Simulation summary

When CdHgZnSe3 (#8) is calculated with Hartree-Fock, the enthalpy of mixing ΔH_mix from the P3m1 end members Hg2ZnSe3 and Cd2ZnSe3 is 0.097 meV atom⁻¹.